DFT results

* periclase (MgO), Br_O, charge +1, no free-carrier scattering: r²SCAN + T-matrix and Boltzmann transport (remark: this method missed its lab check on dopants that give free carriers; the defect's scattering is probably a little low) defect concentration giving Δκ_L/κ_L,0 = −10% at 300 K 1.9e+19 cm^-3, defect concentration giving Δκ_L/κ_L,0 = −50% at 300 K 3.3e+20 cm^-3
* 4H-SiC, B_Si-B_Si complex, 4H polytype, charge -1, spin 1/2, on the hexagonal site of Si and the hexagonal site of Si, about C1 symmetry, nucleus: B with 4 C at 1.67 to 1.79 Å, part of the defect, 1.67 Å from the atom with the most spin: r²SCAN on HSE06 geometries (remark: in a test radical the isotropic part was over 25% off the all-electron value) a_iso(¹¹B) -23.2 MHz, dipolar hyperfine coupling T of ¹¹B (A∥ = a_iso + 2T) 1.54 MHz